Calculated properties

N dangling bond (backed by two Ga and one Al) near the interface of Si₃N₄ on the polar faces of Al₀.₂₅Ga₀.₇₅N, 1.0 Å into the Al0.25Ga0.75N from interface 2, the N face, (000-1), of Al0.25Ga0.75N against Si3N4, total charge 0, reaction: N-H → bare N + H on a nearby anion by r²SCAN + harmonic transition-state theory (remark: one path at one site in one model; the bonds that change differ from those named; only H's modes are counted; no tunnelling; not checked against measurements) → kinetic isotope effect on the forward rate, hydrogen over deuterium (at 125 °C) 3.6, kinetic isotope effect on the forward rate, hydrogen over deuterium (at 400 °C) 2.3, kinetic isotope effect on the reverse rate, hydrogen over deuterium (at 125 °C) 4.1, kinetic isotope effect on the reverse rate, hydrogen over deuterium (at 400 °C) 2.5
gaseous OsMe3, name: trimethylosmium by G0W0@ωB97X-D3(BJ)//ωB97X-D3(BJ) (remark: not checked against measurements) → binding energy of occupied level 1 (counted from the highest, with levels of like energy grouped) 7.1 eV, binding energy of occupied level 2 (counted from the highest, with levels of like energy grouped) 7.6 eV, binding energy of occupied level 3 (counted from the highest, with levels of like energy grouped) 8.3 eV, binding energy of occupied level 4 (counted from the highest, with levels of like energy grouped) 10.8 eV, binding energy of occupied level 5 (counted from the highest, with levels of like energy grouped) 11.3 eV, binding energy of occupied level 6 (counted from the highest, with levels of like energy grouped) 13.5 eV
ordered Ga₀.₈₇₅Al₀.₁₂₅As (#216), substitutional ruthenium on the aluminum site, atomically ordered alloy by DD-RSH-CAM → highest stable charge 1 e, lowest stable charge -2 e
monoclinic HfO₂(010) sandwiched between TiN(001) electrodes, added C atom (bonded to 1 Ti at 1.95 Å and 3 Hf at 2.07 to 2.19 Å; 2.1 Å into the monoclinic HfO2(010) from the electrode's outer plane) at interstitial C (2.1 Å into the monoclinic HfO2(010) from the electrode's outer plane) in a stack by LAK ΔSCF on r²SCAN geometries (remark: atoms' shifts narrowly missed their lab check; one small model of the interface; the stack has a lower, rebuilt form; includes a wider rearrangement of the stack; atoms move off their sites; the oxide's binding energies are probably too high) → core-level C 1s binding energy (from the Fermi level, calibrated to one measured line) 280.97 eV
second intermediate in the aqueous cleavage of the Si-C bond of SiF3-CH2NH2 (a cluster model of a low-k film, as made or after a plasma) by OH⁻, 3 further explicit waters, etchant at 1 mol/L, associative path; at this point: adduct by B3LYP-D4/C-PCM → Si-C distance (bond to the leaving group) 1.953 Å
gas-phase ligand exchange Mo((CH3)3CN)2Cl2 + BH3 → MoH((CH3)3CN)2Cl + BH2Cl by ωB97X-D3(BJ) → Mo-Cl distance (reacting bond in the first reactant) 2.29 Å, Mo-Cl Mayer bond order (reacting bond in the first reactant) 0.93, Hirshfeld charge on the Mo in the first reactant 0.70 e, B-H distance (reacting bond in the second reactant) 1.20 Å, B-H Mayer bond order (reacting bond in the second reactant) 0.98, Hirshfeld charge on the B in the second reactant 0.18 e
hydroxylated (101) face of α-cristobalite SiO₂ with 4.9 OH nm⁻² present as single silanols, band of the Hf-O stretch of O bonded to Ge and Hf (mixed with the skeletal bend at Ge bonded to four O; one mode per cell) at the reacting site after the step Ge-O-H* + Hf(NMe2)4 → Ge-O-Hf(NMe2)3* + HNMe2 (earlier: GeCl4 binds at O-H and loses Cl as HCl, then H2O replaces the grafted group's Cl with OH, releasing HCl (three times)), 1.6 nm² supercell by PBEsol (remark: such values missed their lab check in r2SCAN+rVV10; the product may have lower forms; less sure, as it couples to atoms that were held) → harmonic wavenumber 478 cm-1
bare GaAs(110), C atom (bonded to 2 F and C, and to Ga of the surface) of intact adsorbed hexafluorobutadiene, coverage 0.74 per nm² by r²SCAN ΔSCF on r²SCAN+rVV10 geometries (remark: its lab check passed, but had no case like this) → core-level C 1s binding energy (from the vacuum level of the adsorbate-free surface, calibrated to one measured line) 293.06 eV